Simulation summary

Compound & System & Method & Remark & Result \\
\hline
bare Pnma-NiSi(010) (shortest cell edge along b) & surface Ni atom (bonded to 4 Si, and to Cl of the adsorbate; 0.2 Å above the adsorbate-free surface's top heavy atom; one of 2 alike) beside intact adsorbed SOCl2, adsorbate coverage of 0.89 per nm² & PBEsol ΔSCF on r2SCAN+rVV10 geometries & its lab check passed, but had no case like this; the thin slab distorts; the surface is metastable, as it has a lower form; its calibration, in a metal, may not carry over; at best metastable, as a reacted form is lower & core-level Ni 2p3/2 binding energy (from the Fermi level, calibrated to one measured line) 852.89 eV \\
clean NiAl(110) slab & surface Ni atom (bonded to 6 Al and 4 Ni, and to S of the adsorbate; 0.1 Å above the adsorbate-free surface's top heavy atom) beside intact adsorbed MeSH, adsorbate coverage of 1.08 per nm² & PBEsol ΔSCF on r2SCAN+rVV10 geometries & its lab check passed, but had no case like this & core-level Ni 2p3/2 binding energy (from the Fermi level, calibrated to one measured line) 852.79 eV; core-level Ni 2p3/2 binding-energy shift (relative to the substrate's own line) -0.08 eV \\